DFT results

atomic H on the Si/Ti-terminated C54-TiSi2(131) surface, axes a < b < c, the most weakly bound atom of an adsorbed layer of 9.5 H atoms/nm² (7 per cell), with the others left on the surface, most stable site | rev-vdW-DF2 | largest shift in a host atom's position caused by all hydrogen atoms in the cell 0.26 Å | H-induced host strain energy (supercell total for all H atoms) 0.72 eV